With PBEsol+D3(BJ), we obtain for P substituting for Te in hexagonal GaTe in P63/mmc (1 in 16) (remark: doubtful: it includes the strain energy of another functional's geometry) a substitution energy of 0.61 eV.

With HSE06, we obtain for the (100) surface of YFeF6 in C2/m (5.2 Å film) a largest spin moment on one atom of 4.290 μB.

With HSE06, we obtain for the (001) surface of tetragonal Sn6Rh4La in I-42m (14.4 Å thin film) a density of states within about 0.2 eV of the Fermi level of 0.418 states/eV per atom.

Calculations on monoclinic SiSe2 (silicon diselenide) in P21/c with rVV10 yield a calculated widest gap near the Fermi level of 1.985 eV and a calculated gap between filled and empty levels of 1.985 eV. Experiment gives SiSe2 (phase not stated) a band gap of 2.4 eV.

Calculations on a Cd dopant on a Mg site in cubic ZnPdRhMg in F-43m (1 in every 8 substituted) with BEEF-vdW yield a density of states within about 0.4 eV of the Fermi level of 0.316 states/eV per atom.

Calculations on a Ga dopant on a Zn site (site 2 of 2) in monoclinic ordered Hg0.5Zn0.5Te in P2 (1 in every 6 substituted) with MACE-MPA-0 (machine-learned potential) yield a substitution energy of 0.65 eV.

Calculations on a neutral K monovacancy in monoclinic HfKO3 in C2/m (pure-element reservoirs, 40-atom supercell) with rev-vdW-DF2 (remark: doubtful: it includes the strain energy of another functional's geometry) yield a defect formation energy of 3.38 eV.

Calculations on rhombohedral Ag3Zr3S8 in R-3m with TM yield a density of states within about 0.4 eV of the Fermi level of 0.288 states/eV per atom.

With MACE-MPA-0 (machine-learned potential), we obtain for a neutral Pt monovacancy in tetragonal Pt2Zr2Sr in I4/mmm (pure-element reservoirs, 25-atom supercell) a defect formation energy of 3.93 eV.

Calculations on a vanadium dopant on a Cr site in tetragonal GaCr4 in I4/m (with 8.33% vanadium) with PBEsol (remark: doubtful: the average over energy may be far from the value at the Fermi level itself, and can even change the other way) yield a density of states within about 0.4 eV of the Fermi level of 0.734 states/eV per atom.

Calculations on the (100) surface of SnGe4 in I41/a (9.2 Å film, hydrogen-capped) with PBEsol yield an electron affinity of 3.40 eV.

Calculations on a (001)-oriented film of Al2NiTi (film thickness ~12 Å, plane indexed on the ordered lattice, Cu replacing the outermost Al atoms) with r2SCAN yield a work function of 4.42 eV.

With HSE06, we obtain for the (010) surface of Ag3Al5 in Cm (4.4 Å film) a calculated band gap of 0.00 eV.

Calculations on a neutral Cl monovacancy in orthorhombic PdK2F3Cl in Amm2 (28-atom supercell) with vdW-DF yield a net spin moment of the cell of 1 μB and a largest spin moment on one atom of 0.769 μB.

Calculations on the (100) surface of tetragonal MoFr2OCl5 in I4mm (7.3 Å thin film) with PBEsol yield an ionization potential of 5.29 eV.

Calculations on tetragonal UOSe (uranium oxyselenide) in P4/nmm with PBEsol (remark: doubtful) yield a density of states within about 0.4 eV of the Fermi level of 1.735 states/eV per atom and a spin polarisation near the Fermi level of 92.62 %.